Computed values

Formula, Space group, Functional, Result
C3H5I5NNb, Pna21, rVV10, direction-averaged hole mass mh (harmonic mean) 2.416 m_0
Hg2SSe, I41/amd, MACE-MPA-0 (machine-learned potential), G_VRH 19.18 GPa; E_VRH 52.02 GPa; single-crystal elastic constant C11 84.81 GPa; single-crystal elastic constant C12 47.88 GPa; single-crystal elastic constant C13 48.98 GPa; single-crystal elastic constant C33 82.41 GPa
VO2(R), -, r²SCAN+SOC, net spin moment 0.33 μ_B/atom
Sn2MnSe3S3, Cm, rVV10, formation energy per atom -0.42 eV per atom